Computed values

Task: estimate the G0W0 from r²SCAN + r²SCAN relaxation energies result for an interstitial Zn atom (Zn_i) in cubic scandia (space group #206) (remark: a lower state may be missing; the host's gap may be too narrow; not converged with the cell's size; not checked against measurements).
Answer: (0/2+) level relative to the valence band maximum 4.90 eV

Q: What does dielectric-dependent range-separated hybrid r²SCAN give for Mn_W–V_S complex in free-standing monolayer 2H-WS2 (remark: such values missed their lab check)?
A: The (2-/-) level relative to the valence band maximum is 3.06 eV, the (2-/-) level's depth below the conduction band minimum is -0.13 eV and the ε(-1/-2) vs. vacuum is -3.38 eV.

Task: estimate the DD-RSH-CAM result for Gd at the Ge position in GeSi3 (space group P-4m2) (chemically ordered alloy) (remark: may be too deep; a less sure level; this method missed its lab check; 4f levels left out).
Answer: (0/+) level relative to the valence band maximum 0.15 eV and donor ionization energy (0/+) 0.75 eV

Q: What does HSE06 give for S replacing N (S_N) in β-silicon nitride (N site surrounded by 3 Si atoms averaging 1.74 Å away, m_tot(q = -1) = 0 μB, m_tot(q = -2) = 1 μB, q = -1 not in its ground-state configuration) (remark: it has rearranged away from the named sites; one charge is never the lowest (negative U))?
A: The (2-/-) level relative to the valence band maximum is 4.33 eV and the (2-/-) level's depth below the conduction band minimum is 1.44 eV.

Q: What does HSE06 give for one N atom replacing one O atom in amorphous In-Ga-Zn oxide (In:Ga:Zn atomic ratio 3:2:1) (site average) (remark: a learned potential made the glass; not checked against measurements, and a related check on crystals missed)?
A: The (-/+) level relative to the valence band maximum is 1.55 eV.

Task: estimate the r2SCAN result for the vacancy–Li complex (Va_Si–Li_i) in diamond cubic silicon (net spin moment: 2 μB for charge +1, 3 μB for charge 0) (remark: the spin is unsure; this method missed its lab check).
Answer: (0/+) level relative to the valence band maximum 0.00 eV and donor ionization energy (0/+) 0.77 eV

Q: What does dielectric-dependent range-separated hybrid r²SCAN give for CO_Se defect in free-standing single-layer 2H-MoSe2 (remark: the defect holds the carrier little better than the perfect sheet does; such values missed their lab check)?
A: The (2-/-) level relative to the valence band maximum is 2.56 eV, the (2-/-) level's depth below the conduction band minimum is -0.12 eV and the ε(-1/-2) vs. vacuum is -3.43 eV.

Task: estimate the r2SCAN result for a vacant O site (Va_O) in ordered Hf0.5Zr0.5O2 (space group #7) (at an O site coordinated by 2 Hf and 2 Zr (mean distance 2.19 Å), magnetic moment 1 μB in charge state +1 and 0 μB in charge state 0, metastable configuration in charge state +1) (remark: this method missed its lab check).
Answer: (0/+) level relative to the valence band maximum 3.07 eV and donor ionization energy (0/+) 1.40 eV

Q: What does DD-r²SCAN give for a vacant N site (Va_N) in wurtzite gallium nitride (space group #186) (net spin moment: 0 μB for charge +3, 1 μB for charge +2) (remark: one charge is never the lowest (negative U))?
A: The (2+/3+) level relative to the valence band maximum is 0.70 eV and the (2+/3+) level's depth below the conduction band minimum is 2.99 eV.

Q: What does HSE06 on r²SCAN geometries give for zinc interstitial in amorphous CaMgSi2O6 (averaged over the lowest-energy site in each cell) (remark: not checked against measurements; a learned potential made the glass)?
A: The (0/2+) level relative to the valence band maximum is 4.20 eV.

Q: What does r2SCAN give for Tc replacing Al (Tc_Al) in 2H-aluminum nitride (ground-state structure at each charge state q) (remark: not checked against measurements)?
A: The (0/+) level relative to the valence band maximum is 2.40 eV, the pressure coefficient of ε(+1/0) − EV is 0 meV/GPa and the pressure dependence of the (+1/0) level depth below EC, d(EC − ET)/dP is 42 meV/GPa.

Q: What does HSE06 give for P on Si's site in α-quartz SiO2 (space group P3221) (net spin 1 μB at charge 0 and 0 μB at charge -1, in a metastable form at charge -1) (remark: one charge is never the lowest (negative U))?
A: The acceptor ionization energy (-/0) is 5.65 eV and the (-/0) level's depth below the conduction band minimum is 2.18 eV.

Task: estimate the HSE06 result for antisite Zn on the In sublattice (Zn_In) in IGZO (space group #10) (cation-ordered cell, minimum-energy defect configuration for every charge state) (remark: not checked against measurements).
Answer: (0/+) level relative to the valence band maximum 0.15 eV, pressure coefficient of ε(+1/0) − EV -18 meV/GPa and pressure dependence of the (+1/0) level depth below EC, d(EC − ET)/dP 41 meV/GPa

Q: What does HSE06 give for Mo replacing Hf (Mo_Hf) in ferroelectric orthorhombic hafnia (remark: less sure for a partly filled d or f shell; a charge may not be stable; the host's gap may be too narrow)?
A: The (2-/-) level relative to the valence band maximum is 5.38 eV, the (2-/-) level's depth below the conduction band minimum is 0.70 eV, the (3-/2-) level relative to the valence band maximum is 5.44 eV, the (3-/2-) level's depth below the conduction band minimum is 0.63 eV, the (4-/3-) level relative to the valence band maximum is 5.55 eV and the (4-/3-) level's depth below the conduction band minimum is 0.52 eV.

Q: What does r²SCAN+rVV10 with HSE06 band edges give for interstitial Ag in h-BN (space group P63/mmc) (remark: a lower state may be missing; less sure for a partly filled d or f shell; the host's gap may be too narrow)?
A: The (0/+) level relative to the valence band maximum is 4.01 eV, the donor ionization energy (0/+) is 1.50 eV, the acceptor ionization energy (-/0) is 4.36 eV and the (-/0) level's depth below the conduction band minimum is 1.16 eV.

Task: estimate the HSE06 result for As on Si's site next to O on C's site in 4H-SiC (space group P63mc) (in its lowest form at each charge) (remark: the pair may not be bound; its two charges lie on unlike sites or axes; not checked against measurements).
Answer: (2+/3+) level relative to the valence band maximum 0.07 eV, pressure coefficient of ε(+3/+2) − EV 9 meV/GPa and pressure dependence of the (+3/+2) level depth below EC, d(EC − ET)/dP -7 meV/GPa